First-principles data

Formula, Space group, Method, Remark, Enthalpy of formation [eV per atom]
MgCu9Sn2, R-3m, DFT (PBEsol), -, -0.02
AgPd2Sr2, No. 127, DFT (r2SCAN), -, -0.47
BiScSe3, No. 11, PET-OMAD-S (machine-learned potential), -, -1.02
K3CsH4S2Se2, No. 1, DFT (r2SCAN), -, -0.86
In3CuAl3Ge2, P-62m, PET-OMat-S (machine-learned potential), -, 0.05
Pd6Pt3AlLi2, No. 12, DFT (r2SCAN), -, -0.43
InSiS3, No. 162, DFT-LDA, -, -0.69
Sr3RaS4, No. 65, r2SCAN+rVV10, -, -2.44
Si2SeS, P1, PET-OMAD-S (machine-learned potential), doubtful: it includes the strain energy of another functional's geometry, -0.37
Al2Se5, No. 9, r2SCAN+D3(BJ), -, -0.68
SnFe13Ge2, No. 123, DFT (PBEsol), -, -0.06
Y5PdIn4, P4/mmm, DFT (r2SCAN), -, -0.68